Computed values

DFT-r2SCAN gives triclinic InAlGaNAs₂ [P1, No. 1] (remark: doubtful: it includes the strain energy of another functional's geometry) a formation energy referenced to the Cm phases of InAl₂NAs₂ and InGa₂NAs₂ of 13.41 meV per atom.